Simulation summary

(Ga, Li) co-doped rutile TiO2 (2 Ti-site Ga and 2 interstitial Li in 8 f.u.), most stable of the configurations considered, sp. gr. C2, a ≤ b (ideal rutile axes), single domain at 0 K, cell fixed at its stress-free shape and volume by DFT-LDA (remark: the same calculation in r2SCAN+rVV10 missed its lab check; functionals give different forms of the rutile cell; undoped rutile TiO2 comes out much too soft) => lowest principal static permittivity 41.4
Ruddlesden-Popper Sr4Ti3O10 supercell (2 f.u.) in which Ca replaces 1 of the Sr atoms, stress-free, space group P1, the ideal Ruddlesden-Popper cell's axes a ≤ b, single domain at 0 K and fixed strain by DFT (PBEsol) (remark: the same calculation in r2SCAN+rVV10 missed its lab check; the cell is polar, so this may be a frozen ferroelectric's response) => lowest principal static permittivity 42.3, middle principal static permittivity 219, highest principal static permittivity 379
perovskite BaTiO3 supercell of 8 formula units with 1 Ti replaced by Ga and 1 H added interstitially, most favorable arrangement found, cell and ions relaxed, space group P1, pseudo-cubic axes with a ≤ b ≤ c, monodomain fixed-strain response at 0 K by DFT-LDA (remark: the same calculation in r2SCAN+rVV10 missed its lab check; the cell is polar, so this may be a frozen ferroelectric's response) => lowest principal static permittivity 41.8, middle principal static permittivity 72.1, highest principal static permittivity 199
(Dy, H) co-doped rutile TiO2 (1 Ti-site Dy and 1 interstitial H in 16 f.u.), most stable of the configurations considered, sp. gr. P1, a ≤ b (ideal rutile axes), single domain at 0 K, cell fixed at its stress-free shape and volume by DFT (PBEsol) (remark: the same calculation in r2SCAN+rVV10 missed its lab check; the rutile cell can't hold a distortion that may lower it; the cell is polar, so this may be a frozen ferroelectric's response; undoped rutile TiO2 comes out much too soft) => lowest principal static permittivity 169, middle principal static permittivity 237, highest principal static permittivity 298
(Lu, F) co-doped rutile TiO2 with 1 Lu replacing Ti and 1 F replacing O in 16 formula units, lowest-energy ordering found, stress-free Cm structure, ideal rutile setting with a ≤ b, clamped single-domain response at 0 K by DFT-LDA (remark: the same calculation in r2SCAN+rVV10 missed its lab check; the rutile cell can't hold a distortion that may lower it; functionals disagree over twofold along one direction; the cell is polar, so this may be a frozen ferroelectric's response; undoped rutile TiO2 comes out much too soft) => lowest principal static permittivity 247, middle principal static permittivity 398, highest principal static permittivity 580
(W, N) co-doped rutile TiO2 with 1 W replacing Ti and 2 N replacing O in 16 formula units, putative ground state (lowest found), stress-free, Fmm2, ideal rutile cell axes a ≤ b, single domain at 0 K, constant-strain (clamped) response by DFT (PBEsol) (remark: the same calculation in r2SCAN+rVV10 missed its lab check; a very soft mode makes the permittivity uncertain along one axis; functionals disagree over twofold along one direction; the cell is polar, so this may be a frozen ferroelectric's response; undoped rutile TiO2 comes out much too soft) => lowest principal static permittivity 168, middle principal static permittivity 200, highest principal static permittivity 510
perovskite compound NaTaO3, (111) film at 0% biaxial strain, space group Pnma, pseudocubic axes a ≤ b ≤ c, single domain at 0 K and fixed strain by DFT-LDA (remark: the same calculation in r2SCAN+rVV10 missed its lab check; functionals give different space groups; the soft mode is very sensitive to the pseudopotentials) => lowest principal static permittivity 96.1, middle principal static permittivity 113, highest principal static permittivity 128
perovskite BaTiO3 with 1 Ti replaced by Nb and 1 O by N in a supercell of 8 formula units, single-domain Cm phase, lowest-energy configuration sampled, clamped at its stress-free lattice, 0 K, pseudocubic axes ordered a ≤ b ≤ c by r²SCAN+rVV10 with PBEsol's Born charges and ε∞ (remark: this method missed its lab check; the cell is polar, so this may be a frozen ferroelectric's response) => lowest principal static permittivity 24.8, middle principal static permittivity 55.3, highest principal static permittivity 70.7
(In, F) co-doped rutile TiO2 with 1 In replacing Ti and 1 F replacing O in 16 formula units, lowest-energy ordering found, stress-free Cm structure, ideal rutile setting with a ≤ b, clamped single-domain response at 0 K by DFT-LDA (remark: the same calculation in r2SCAN+rVV10 missed its lab check; functionals disagree on how polar it is; the cell is polar, so this may be a frozen ferroelectric's response; undoped rutile TiO2 comes out much too soft) => lowest principal static permittivity 200, middle principal static permittivity 389, highest principal static permittivity 472
perovskite BaTiO3 supercell of 8 formula units with 1 Ti replaced by Zn and another 2 by Nb, single-domain Cm phase, lowest-energy configuration sampled, clamped at its stress-free lattice, 0 K, pseudocubic axes ordered a ≤ b ≤ c by r²SCAN+rVV10 with PBEsol's Born charges and ε∞ (remark: this method missed its lab check; the cell is polar, so this may be a frozen ferroelectric's response) => lowest principal static permittivity 35.5, middle principal static permittivity 51.9, highest principal static permittivity 118
a (100) superlattice of anatase TiO2 and HfO2, 2 and 2 cation planes in turn, stress-free, space group Pmna, the ideal anatase cell's axes, single domain at 0 K and fixed strain by r²SCAN+rVV10 with PBEsol's Born charges and ε∞ (remark: this method missed its lab check; functionals give different space groups) => lowest principal static permittivity 20.7, middle principal static permittivity 24.1, highest principal static permittivity 98.0
perovskite BaZrO3 supercell of 8 formula units with 1 Ba replaced by Bi and another 1 by Na, minimum-energy configuration among those sampled, fully optimized, Pm symmetry, a ≤ b ≤ c in pseudocubic notation, monodomain, clamped-cell response at 0 K by DFT (PBEsol) (remark: the same calculation in r2SCAN+rVV10 missed its lab check; a very soft mode makes the permittivity uncertain along one axis; the cell is polar, so this may be a frozen ferroelectric's response; its force constants are noisier than usual) => lowest principal static permittivity 46.8, middle principal static permittivity 49.1, highest principal static permittivity 59.5
anatase TiO2 with 1 La for Ti and 1 Sb for Ti in 16 formula units, lowest arrangement found, stress-free, space group P1, the ideal anatase cell's axes a ≤ b, single domain at 0 K and fixed strain by DFT (PBEsol) (remark: the same calculation in r2SCAN+rVV10 missed its lab check; functionals give different space groups; the cell is polar, so this may be a frozen ferroelectric's response) => lowest principal static permittivity 23.9, middle principal static permittivity 41.4, highest principal static permittivity 61.6
perovskite SrZrO3 with 1 N for O and 1 F for O in 8 formula units, lowest arrangement found, stress-free, space group P1, pseudocubic axes a ≤ b ≤ c, single domain at 0 K and fixed strain by r²SCAN+rVV10 with PBEsol's Born charges and ε∞ (remark: this method missed its lab check; the cell is polar, so this may be a frozen ferroelectric's response) => lowest principal static permittivity 30.1, middle principal static permittivity 32.9, highest principal static permittivity 34.3
perovskite SrZrO3 with 2 Er for Zr and 1 O vacancy in 8 formula units, lowest arrangement found, stress-free, space group Pm, pseudocubic axes a ≤ b ≤ c, single domain at 0 K and fixed strain by DFT (PBEsol) (remark: the same calculation in r2SCAN+rVV10 missed its lab check; the cell is polar, so this may be a frozen ferroelectric's response) => lowest principal static permittivity 28.0, middle principal static permittivity 30.9, highest principal static permittivity 40.1
perovskite SrZrO3:(La,K) with 1 La and 1 K on the Sr sublattice, 8 formula units, minimum-energy configuration among those sampled, fully optimized, Pm symmetry, a ≤ b ≤ c in pseudocubic notation, monodomain, clamped-cell response at 0 K by DFT-LDA (remark: the same calculation in r2SCAN+rVV10 missed its lab check; the cell is polar, so this may be a frozen ferroelectric's response) => lowest principal static permittivity 29.2, middle principal static permittivity 33.2, highest principal static permittivity 34.5
perovskite compound KTaO3, (111) film at +2% biaxial strain, space group Cm, pseudocubic axes a ≤ b ≤ c, single domain at 0 K and fixed strain by DFT (PBEsol) (remark: the same calculation in r2SCAN+rVV10 missed its lab check; functionals disagree over twofold along one direction; functionals disagree on how polar it is; the cell is polar, so this may be a frozen ferroelectric's response; the soft mode is very sensitive to the pseudopotentials) => lowest principal static permittivity 88.4, middle principal static permittivity 131, highest principal static permittivity 243
a (111) superlattice of rock-salt SrO and BaO, 2 and 2 cation planes in turn, stress-free, space group R-3m, pseudocubic axes a ≤ b ≤ c, single domain at 0 K and fixed strain by DFT-LDA (remark: not checked against measurements) => lowest principal static permittivity 33.1, middle principal static permittivity 38.5, highest principal static permittivity 38.5
anatase polymorph of TiO2 with 1 Nd and 1 Ta incorporated substitutionally at Ti sites for every 16 formula units, energetically most favorable arrangement found, stress-free cell (P1), referred to ideal anatase axes with a ≤ b, mechanically clamped single-domain response at 0 K by r²SCAN+rVV10 with PBEsol's Born charges and ε∞ (remark: this method missed its lab check; functionals disagree over twofold along one direction; functionals disagree on whether it's polar; the cell is polar, so this may be a frozen ferroelectric's response) => lowest principal static permittivity 24.3, middle principal static permittivity 41.3, highest principal static permittivity 54.8
Ruddlesden-Popper Sr4Hf3O10, (001) film at 0% biaxial strain, space group P21/c, the ideal Ruddlesden-Popper cell's axes a ≤ b, single domain at 0 K and fixed strain by DFT-LDA (remark: not checked against measurements; the Ruddlesden-Popper cell can't hold tilts that may lower it) => lowest principal static permittivity 19.2, middle principal static permittivity 24.2, highest principal static permittivity 30.0
perovskite BaTiO3 with 1 Ba replaced by La and 1 Ti by Al in a supercell of 8 formula units, one special quasirandom structure, stress-free geometry, space group R3m, pseudocubic a ≤ b ≤ c, mechanically clamped single domain at 0 K by DFT (PBEsol) (remark: the same calculation in r2SCAN+rVV10 missed its lab check; the cell is polar, so this may be a frozen ferroelectric's response) => lowest principal static permittivity 65.4, middle principal static permittivity 123, highest principal static permittivity 123
rutile TiO2 with 3 B substituting for Ti and 1 B interstitial per 16 formula units, most stable of the configurations considered, sp. gr. P1, a ≤ b (ideal rutile axes), single domain at 0 K, cell fixed at its stress-free shape and volume by DFT (PBEsol) (remark: the same calculation in r2SCAN+rVV10 missed its lab check; the rutile cell can't hold a distortion that may lower it; the cell is polar, so this may be a frozen ferroelectric's response; undoped rutile TiO2 comes out much too soft) => lowest principal static permittivity 49.2, middle principal static permittivity 56.5, highest principal static permittivity 127
rutile-structured TiO2 with Ti-site co-substitution of 1 Zn and 2 Ta per 16-f.u. supercell, lowest-energy ordering found, stress-free Cm structure, ideal rutile setting with a ≤ b, clamped single-domain response at 0 K by r²SCAN+rVV10 with PBEsol's Born charges and ε∞ (remark: this method missed its lab check; the rutile cell can't hold a distortion that may lower it; functionals disagree on how polar it is; the cell is polar, so this may be a frozen ferroelectric's response; undoped rutile TiO2 comes out much too soft) => lowest principal static permittivity 145, middle principal static permittivity 229, highest principal static permittivity 385